DFT results

When TaInSe₄ (space group No. 187) is calculated with PET-OMat-S (machine-learned potential) (remark: doubtful: it includes the strain energy of another functional's geometry), the heat of formation is -0.4 eV/atom.
We ran PW91 on TaHf2NbC4 (space group Pmmm) (remark: doubtful: it includes the strain energy of another functional's geometry) and found that its heat of formation is 0.0 eV/atom.
When Na6SbPTe8 (space group Amm2) is calculated with PET-OMat-S (machine-learned potential), the heat of formation is -0.5 eV/atom.
When NiVHf₂Si₄ (space group No. 6) is calculated with DFT-LDA (remark: doubtful: it includes the strain energy of another functional's geometry), the heat of formation is -0.5 eV/atom.
We ran RPBE on GaB2Sb3 (space group Cc) (remark: doubtful: it includes the strain energy of another functional's geometry) and found that its heat of formation is 0.3 eV/atom.
When SnCd₇ (space group No. 123) is calculated with GGA-PBEsol, the heat of formation is 0.0 eV/atom.
When Sn₄Mn₆LuGe₂ (space group No. 191) is calculated with GGA-PBE, the heat of formation is -0.2 eV/atom.
We ran DFT-LDA on Al₂ScYO₆ (space group No. 164) (remark: doubtful: it includes the strain energy of another functional's geometry) and found that its heat of formation is -3.6 eV/atom.
When TaVCrC (space group P-3m1) is calculated with GGA-PBE (remark: doubtful: it includes the strain energy of another functional's geometry), the heat of formation is -0.1 eV/atom.
We ran r2SCAN meta-GGA on Pb2ZrTiO6 (space group P4mm) (remark: doubtful: it includes the strain energy of another functional's geometry) and found that its heat of formation is -2.7 eV/atom.
We ran GGA-PBE on rutile niobium(IV) oxide (space group No. 136) and found that its heat of formation is -2.5 eV/atom. Experimentally, NbO2 (P42/mnm) has a formation enthalpy of -797 kJ/mol (rutile type).
When Cd₆SSe₅ (space group No. 146) is calculated with optB88-vdW, the heat of formation is -0.6 eV/atom.
We ran SevenNet-l3i5 (machine-learned potential) on NbGaCGe (space group No. 160) and found that its heat of formation is 0.2 eV/atom.
We ran revPBE on Al₂GaIn₃N₆ (space group No. 8) (remark: doubtful: it includes the strain energy of another functional's geometry) and found that its heat of formation is -0.2 eV/atom.
We ran MACE-MPA-0+D3(BJ) (machine-learned potential) on Al₃P₂As (space group No. 9) and found that its heat of formation is -0.5 eV/atom.
When Al₂In₂NSb₃ (space group No. 160) is calculated with PET-OMAD-S (machine-learned potential), the heat of formation is 0.1 eV/atom.
When VZrSi₂ (space group No. 26) is calculated with revTPSS (remark: doubtful: it includes the strain energy of another functional's geometry), the heat of formation is -0.7 eV/atom.
When HfSiGe2 (space group P-4m2) is calculated with SCAN (remark: doubtful: it includes the strain energy of another functional's geometry), the heat of formation is 0.4 eV/atom.
We ran GGA-PBE on MoW₂Se₉ (space group No. 65) (remark: doubtful: it includes the strain energy of another functional's geometry) and found that its heat of formation is 0.1 eV/atom.
When ordered Si₀.₅Sn₀.₅ (space group No. 6) is calculated with DFT-LDA, the heat of formation is 0.2 eV/atom.
We ran PBE+U on NaAgMnF6 (space group P42nm) and found that its heat of formation is -2.4 eV/atom.
We ran PET-OMat-S (machine-learned potential) on Nb₂Hf₂ZrN₅ (space group No. 44) and found that its heat of formation is -1.5 eV/atom.
When ordered Ge₀.₅Sn₀.₅PbC (space group No. 44) is calculated with GGA-PBE (remark: doubtful: it includes the strain energy of another functional's geometry), the heat of formation is 1.0 eV/atom.
When Cd₅LiO₃F₅ (space group No. 160) is calculated with SevenNet-l3i5+D3(BJ) (machine-learned potential), the heat of formation is -1.8 eV/atom.